{"compound": "amorphous SiO2 with 4.1 OH per nm²", "system": "reaction O-H* + Ru(EtCp)(NC4H4) → O-Ru(NC4H4)* + EtCpH (Ru(EtCp)(NC4H4) = (ethylcyclopentadienyl)(pyrrolyl)ruthenium), 1.45 nm² cell", "method": "r2SCAN+rVV10", "remark": "this method missed its lab check on barriers; a lower path may exist; one patch of a glass that a learned potential made; the reference surface relaxed to a lower form; the slab has a lower form", "apparent barrier (transition state vs. separated reactants) [eV]": 0.42}
{"compound": "reaction Mo(N(CH3)2)4* → Mo(N(CH3)2)3* + N(CH3)2* on Si-terminated hexagonal MoSi2(10-11)", "method": "harmonic transition-state theory on RPBE//rev-vdW-DF2", "remark": "the saddle has no imaginary mode on a rigid slab; further bonds break past the saddle", "log10 kb (s⁻¹ per site, unit coverages) at 300 °C": -2.9, "log₁₀ of the surface reaction probability per collision from the gas phase at 300 °C": -14.8}
{"compound": "diamond cubic Si", "space_group": "Fd-3m", "system": "interstitial Fe next to interstitial H, charge +2, spin 3/2, about Cs symmetry, nucleus: H with 2 Si at 1.59 to 1.60 Å, part of the defect, 3.39 Å from the atom with the most spin", "method": "HSE06", "¹H Fermi contact coupling [MHz]": -0.59, "electron–nuclear dipolar coupling A_dip of ¹H (A∥ = A_iso + 2A_dip) [MHz]": 1.68, "∫(ρ↑ − ρ↓) dV over the atom's Voronoi cell [electrons]": 0.004}
{"compound": "Si0.5Ge0.5(100)-(2×1), with one H on each dimer atom", "system": "etch step (*Ge)GeH3 + H(g) → *Ge• + GeH4(g) (H• breaking the last Ge-Ge back bond; once the site has reacted with 2 H2), 1.22 nm² cell", "method": "rev-vdW-DF2//r2SCAN+rVV10", "remark": "r2SCAN+rVV10 missed its lab check on barriers; its electronic state is in doubt; no saddle was found; one random arrangement of the alloy; semilocal DFT tends to lower or remove radicals' barriers", "effective barrier including desorption, defined as the largest rise from any state to a later state [eV]": 0.24}
{"compound": "bare NiSi(010), in the setting Pnma, whose b is the shortest axis", "system": "Si atom (bonded to 4 H, and to 2 Ni of the surface) of intact adsorbed SiH4, coverage 0.89 per nm²", "method": "r2SCAN ΔSCF on r2SCAN+rVV10 geometries", "remark": "not checked against measurements; the thin slab distorts; the surface is metastable, as it has a lower form; at best metastable, as a reacted form is lower", "EB(Si 2p3/2) + Φ(adsorbate-free surface) − EB(Si 2p3/2 of Si bonded to 4 H in gas-phase SiH4) [eV]": -2.22, "initial-state (IS) shift of the Si 2p3/2 core-electron binding energy from that of Si attached to 4 H in gaseous SiH4, corrected by adding the adsorbate-free surface's work function [eV]": 1.06, "relaxation contribution to the Si 2p3/2 chemical shift relative to Si bonded to 4 H in the free SiH4 molecule, after addition of the adsorbate-free substrate's work function [eV]": -3.28}
{"compound": "WSi2", "system": "(3 2 -1) surface, C11b structure, unreconstructed, vicinal to (110), third lowest-energy edge termination in PBEsol at midway chemical potentials, whose least coordinated atom is W with 5 neighbours, with 1 fewer Si atom per period than the crystal and its terraces would have", "method": "RPBE on rescaled PBEsol geometries", "remark": "not checked against measurements", "vacuum work function [eV]": 3.9}
{"compound": "reaction Ru(cymene)(chd)(g) + 16 HCOOH(g) → Ru(s) + 32 CO(g) + 27 H2(g)", "system": "chd: 1,3-cyclohexadiene, cymene: p-cymene", "method": "ωB97M(2) with measured sublimation enthalpies", "remark": "the same calculation in ωB97M-V missed its lab check", "ΔH_rxn(298 K) [eV]": 25.77}
{"compound": "the aqueous cleavage of the Si-Si bond of Si(SiH3)(CH3)(OH)-SiH3 (a cluster model of silicon with carbon) by HF2⁻", "system": "3 further explicit waters, etchant at 1 mol/L, associative path", "method": "ωB97M-V/SMD//B3LYP-D4", "remark": "this method missed its lab check", "electronic energy change on forming the reactant complex from the isolated reactants [kJ/mol]": -41.2, "electronic energy of the first transition state (Si-F bond formation) relative to the separated reactants [kJ/mol]": -2.7, "electronic energy of the first intermediate (adduct) relative to the separated reactants [kJ/mol]": -12.8, "electronic energy of the second transition state (Si–Si bond breaking) with respect to the isolated reactants [kJ/mol]": 3.8, "electronic energy of IM2 (bond cleaved, new group attached to the centre) with respect to the isolated reactants [kJ/mol]": -8.5, "relative electronic energy of TS3 (transfer of 3 H, separated reactants = 0) [kJ/mol]": 4.5}
{"compound": "cyclo-CH(SiH)CHCHCHCH_ads at the Co/Si-terminated CoSi2(110) surface", "method": "rev-vdW-DF2", "Bader charge on the adsorbate (net) [e]": -0.95, "work function change upon adsorption at one adsorbate per 1.21 nm² [eV]": -0.66, "maximum harmonic vibrational wavenumber of the adsorbate [cm⁻¹]": 3091}
{"compound": "gallium phosphide", "space_group": "F-43m", "system": "Na interstitial at the (111) ISF, charge +1, relative to its lowest site in the bulk on the polar fault's lower-energy side", "method": "HSE06 on r2SCAN geometries (VASP)", "remark": "not checked against measurements; uncertain by about 0.005 eV from the potential step across the fault", "defect site energy at a distance of 1.5 Å from the central plane of the fault in the cation-face direction (coordination: 3 P, 3 Ga) [eV]": -0.554}
{"compound": "3C-silicon carbide", "space_group": "F-43m", "system": "La-for-C substitution", "method": "HSE06", "remark": "a less sure level; less sure for a partly filled d or f shell; a charge may not be stable; not checked against measurements", "(+4/+3) CTL above the VBM [eV]": 0.20, "(+4/+3) CTL below the CBM [eV]": 2.03}
{"compound": "O vacancy with added H near the interface of SiO2 on 4H-SiC(11-20)", "system": "0.6 Å into the amorphous SiO2 from interface 1", "method": "HSE06", "remark": "one site in one model; the passivant doesn't stay bonded at the defect; this method missed its lab check", "isotropic C-13 hyperfine coupling of the atom with the most spin at charge state 0 [MHz]": 104.3}
{"compound": "Ge-doped t-ZrO2 (P42/nmc) with 3.12% cation substitution and 3.12% of O sites vacant, the vacancies left uncompensated", "system": "stress-free, one quasi-random Zr31GeO62 cell", "method": "r2SCAN+rVV10", "remark": "not checked against measurements", "calculated electronic band gap (counting any defect levels) [eV]": 1.6}
{"compound": "a-InGaZnO4 (cooling rate 3 K/ps)", "system": "O atom (bonded to 1 In and 2 Ga; 3.05 Å from the defect) at an O vacancy holding one H (charge -1; as H on metal; the missing O was bonded to 1 In, 1 Ga and 1 Zn; nearest metals In at 1.7 Å, Ga at 1.8 Å, Zn at 2.1 Å, Zn at 2.8 Å and Ga at 3.1 Å)", "method": "r2SCAN", "remark": "not checked against measurements; a learned potential made the glass; metals trap two of the electrons, and in HSE06 such forms are almost never as stable as charge +1; without the cell's charged background, about 0.2 eV higher per unit of positive charge; with the core hole its sign may differ", "O 1s binding energy shift without final-state effects, relative to the O average in the defect-free film [eV]": 0.24, "initial-state oxygen 1s core-electron binding energy minus that of the same atom without the defect [eV]": -0.01}
{"compound": "amorphous Si3N4, surface groups: 4.3 NH2/nm² + 4.3 NH/nm²", "system": "reaction [C2F3O2]* + Ru(EtCp)2 → EtCp* + [C2F3O2]Ru(EtCp) (Ru(EtCp)2 = bis(ethylcyclopentadienyl)ruthenium) at a full inhibitor layer of CF3COOH (bound by CF3COOH + NH2* → C2O2F3* + NH3; 3.4 per nm²), less one molecule per cell,, 1.16 nm² cell, gas at 10 Pa", "method": "transition-state theory on HSE06-D3(BJ)//r2SCAN+rVV10", "remark": "not checked against measurements; from a constrained structure, not a true saddle; its edge-sharing tetrahedra may be unusually reactive; one patch of a glass that a learned potential made; the final products' energy is unknown; the slab has a lower form; with estimated vibrations", "log10 of the site-normalized net reaction rate in s⁻¹ at 150 °C, with competing channels neglected": -55.5, "log10 of the site-normalized net reaction rate in s⁻¹ at 250 °C, with competing channels neglected": -45.2, "log10 of the site-normalized net reaction rate in s⁻¹ at 350 °C, with competing channels neglected": -38.1}
{"compound": "SiGe (F-43m) with Tl on 6.25% of the Ge sites (1.5×10²¹ cm⁻³)", "system": "ordered alloy, periodic array of neutral dopants, at the undoped r2SCAN lattice, no spin-orbit coupling", "method": "LAK on r2SCAN geometries", "remark": "not checked against measurements", "Fermi level depth below the valence band maximum (undoped host, rigid-band approximation, same hole concentration) [eV]": 0.442, "D(EF) for rigid bands of the pure host at matched hole density [per eV per cm³]": 5.6e+21}